DFT results

trigonal Pd2InSe3 (#164) was studied in r²SCAN, where its E_f equals -0.5 eV atom⁻¹.
Within r²SCAN, MgNbAg (P4/nmm) is found to have an E_f of 0.1 eV atom⁻¹.
ScSbS3 (P21/m) was studied in HSE, where its E_f equals -1.2 eV atom⁻¹.
Within r2SCAN+rVV10, orthorhombic zinc tin nitride (#33) is found to have an E_f of -0.2 eV atom⁻¹.
AuInSe2 (R-3m) was studied in r2SCAN+rVV10, where its E_f equals -0.4 eV atom⁻¹.
trigonal Ge2Te3 (#162) was studied in HSE, where its E_f equals 0.0 eV atom⁻¹.
Within r²SCAN, TiNbAlC (P63mc) is found to have an E_f of -0.7 eV atom⁻¹.
double perovskite Sr2ErNbO6 was studied in r²SCAN, where its E_f equals -3.4 eV atom⁻¹.